First-principles data

| Crystal | Space group | experiment | Method | Remark | E_f [eV atom⁻¹] |
|---|---|---|---|---|---|
| CoV2O6 | C2/m | - | rMS-RPBEl | doubtful: it includes the strain energy of another functional's geometry | -1.9 |
| L21 Fe2GaV | - | - | MACE-MPA-0 (machine-learned potential) | - | -0.3 |
| Bi2O4Sr | C2/m | - | rVV10 | - | -1.9 |
| Be3S3SeZn | P3m1 | - | SevenNet-0+D3(BJ) (machine-learned potential) | - | -1.0 |
| Mg2Se2Te3Zn3 | R3m | - | PET-MAD-S 1.6 (machine-learned potential) | - | -0.9 |
| GePtS2Se | C2/m | - | DFT (r2SCAN) | doubtful: it includes the strain energy of another functional's geometry | -0.4 |
| BeCd2Te5Zn2 | R3m | - | DFT (r2SCAN) | - | -0.5 |
| Ba3SrZnAu | Pmm2 | - | DFT-PBEsol | - | -0.2 |
| KRb3S4Tl4 | P3m1 | - | BEEF-vdW | - | -0.8 |
| Au7Sn | Fm-3m | - | PET-MAD-S 1.6 (machine-learned potential) | - | 0.0 |
| AsCaMgN3 | P21 | - | PBEsol+D3(BJ) | doubtful: it includes the strain energy of another functional's geometry | -0.7 |
| C3Hf2Ta | I4/mmm | - | WC | doubtful: it includes the strain energy of another functional's geometry | -0.9 |
| CdNa2O4Zr | I-4 | - | DFT (r2SCAN) | - | -2.3 |
| YPdAs | P63mc | - | PET-OMAD-S (machine-learned potential) | - | -1.2 |
| LiHg2TlSe3S | Cm | - | DFT (r2SCAN) | - | -0.5 |
| AlCuNbNi | F-43m | - | SCAN | - | -0.3 |
| TiVS4 | P2/m | - | BEEF-vdW | doubtful: it relaxed to a cell whose proportions differ from the given one's by over 8% | -1.1 |
| CdF4Tl2 | I4/mmm | - | hybrid DFT (HSE06) | - | -2.0 |
| Ag2SSiTe3Zn | Cm | - | hybrid DFT (HSE06) | - | -0.3 |
| MgO3Si post-perovskite | - | MgO3Si (I): formation enthalpy -1548.9 kJ/mol (298.15 K, HF solution calorimetry) | AM05 | doubtful: it includes the strain energy of another functional's geometry | -2.7 |
| N4VW3 | Pm | - | r2SCAN+SOC | - | -0.4 |
| MoCo2Al3 | P4/mmm | - | DFT (LDA) | - | -0.5 |
| NiPt2Ti | I4/mmm | - | TPSS | - | -0.8 |
| Al2C2Hf3Zr | P3m1 | - | PET-OMAD-S (machine-learned potential) | - | -0.7 |
| Al3Pt4Ti | I4/mmm | - | MACE-MPA-0 (machine-learned potential) | - | -0.9 |
| CuGa4InTe8 | P-42m | - | PET-OMAD-S (machine-learned potential) | - | -0.3 |
| Cl6CsInSr | P312 | - | vdW-DF3-opt2 | - | -2.0 |
| Ta2Ti2W | I4mm | - | mBEEF | doubtful: it includes the strain energy of another functional's geometry | 0.1 |
| Ge2O7Y2 | C2/m | - | DFT (LDA) | - | -2.9 |
| ZrRhCo4 | F-43m | - | DFT (r2SCAN) | - | -0.3 |
| C6GeSi5 | Pmm2 | - | DFT (r2SCAN) | - | -0.2 |
| Cu2In6LaY | Amm2 | - | DFT (r2SCAN) | - | -0.4 |